First-principles data

When rhombohedral AlGa₃In₂O₁₂Sc₂ (space group No. 146) is calculated with SevenNet-0 (machine-learned potential), the C44 is 59.10 GPa, the maximum phonon frequency at Γ (simulation cell) is 633.3 cm⁻¹, the mixing energy relative to ScInAl₂O₆ and ScInGa₂O₆ in the R3 structure is 4.250 meV per atom, the Hill-averaged Poisson ratio is 0.321, the aggregate compressional wave velocity V_P is 6.701 km s⁻¹ and the shear sound speed (polycrystalline) is 3.444 km s⁻¹.
When tetragonal Ga₂InSb₃ (space group No. 119) is calculated with DFT (LDA) (remark: doubtful), the C44 is 34.58 GPa, the Hill-averaged Poisson ratio is 0.286, the Vickers hardness H_V from an empirical formula is 3.931 GPa, the aggregate compressional wave velocity V_P is 3.881 km s⁻¹, the shear sound speed (polycrystalline) is 2.124 km s⁻¹ and the Debye temperature derived from elastic moduli is 227.7 K.
We ran Stillinger-Weber (force field) on Cd3HgSeTe3 (space group R3m) and found that its C44 is 18.25 GPa.
When rhombohedral AsIn₄NP₂ (space group No. 160) is calculated with DFT-PBEsol, the C44 is 25.51 GPa.